First-principles data

| formula | symmetry | system | functional | result |
|---|---|---|---|---|
| Ga7N2As5 | #160 | - | LDA | ΔH_f -0.24 eV/atom |
| ordered W0.5Mo0.5Te2 | - | 2D slab, +1.6% in-plane biaxial strain | RPBE | CBM effective mass 0.38 m0 |
| Se5S | P1 | +2% uniaxial strain along [001] | HSE06@PBE | calculated bandgap 1.72 eV |
| Li2CuTeS3I | Cm | - | GGA-PBEsol | CBM effective mass 0.37 m0 |